DFT results

interstitial iron close to the interface of SiO2 with the (001) face of silicon (model 2), 1.5 Å into Si from interface 1, 4 O bond(s) at q = +2, 6 Si bond(s) at q = -2 by TASK (remark: one site in one model; includes a wider rearrangement of the stack; the defect moves or rebonds away from this site; a charge may be bound only by the small cell; its depth differs with its charge) → transition level above valence band of Si (+2/+1) 0.00 eV
V_O + 2H defect close to the Si4O5N2/Si(001) interface, z = 4.7 Å into amorphous Si4O5N2, with z = 0 at interface 1 by TASK (remark: one site in one model; one charge is only metastable; the passivant doesn't stay bonded at the defect; its depth differs with its charge; the same calculation in HSE06 missed its lab check) → transition level above valence band of Si (+1/0) -5.00 eV
interstitial Si near the interface of HfO2/SiO2 on Si(001), 2.2 Å into the amorphous SiO2 from interface 2, the first interface of SiO2 with HfO2, bonded to 4 O at charge +2, bonded to 2 O at charge 0 by TASK (remark: one site in one model; one charge is only metastable; includes a wider rearrangement of the stack; the defect moves or rebonds away from this site; not converged with the cell's size; its depth differs with its charge; the same calculation in HSE06 missed its lab check) → transition level above valence band of Si (+2/+1) 1.27 eV
substitutional Hf on the Si site near the Si(001) surface covered with HfO2, 2.7 Å into the Si from interface 2, the lower (001) face of Si against HfO2, at a site bonded to 4 Si by TASK (remark: one site in one model; one charge is only metastable; not converged with the cell's size) → transition level above valence band of Si (+1/0) -0.34 eV, transition level above valence band of Si (0/-1) 1.15 eV
near-interface H interstitial in Si2N2O/Si(001), 1.0 Å into the Si from interface 1, bonded to 1 Si at charge +1, bonded to 1 Si at charge -1 by HISS (remark: one site in one model; one charge is only metastable; includes a wider rearrangement of the stack; the same calculation in HSE06 missed its lab check) → transition level above valence band of Si (+1/0) 3.59 eV
near-interface H interstitial in Si3N4/Si(001), on the a-Si3N4 side, 0.4 Å from interface 1, bonds: 1 N at charge +1, 1 Si at charge -1 by HSE06 (remark: one site in one model; a metastable level; its rebonding leaves an atom further out short of a bond; this method missed its lab check) → transition level above valence band of Si (0/-1) 0.34 eV, transition level below conduction band of Si (0/-1) 0.79 eV, transition level above valence band of amorphous Si3N4 (0/-1) 1.84 eV, transition level below conduction band of amorphous Si3N4 (0/-1) 2.61 eV
an O vacancy near the interface of Hf0.5Zr0.5O2/SiO2 on Si(001), 0.1 Å into the amorphous Hf0.5Zr0.5O2 from interface 2, the first interface of SiO2 with Hf0.5Zr0.5O2 by HSE06 (remark: one site in one model; one charge is only metastable; the glass itself may hold the carrier; the defect moves or rebonds away from this site; includes a wider rearrangement of the stack; a lower structure may be missing; this method missed its lab check) → transition level above valence band of Si (+2/+1) 1.20 eV, transition level above valence band of Si (+2/0) 1.18 eV
an O vacancy near the interface of ZrO2/SiO2 on Si(001), 2.3 Å into the amorphous SiO2 from interface 3, the second interface of SiO2 with ZrO2, at a site bonded to 2 Si by HISS (remark: one site in one model; a metastable level in HSE06; includes a wider rearrangement of the stack; not converged with the cell's size; the same calculation in HSE06 missed its lab check) → transition level above valence band of Si (+2/+1) 1.18 eV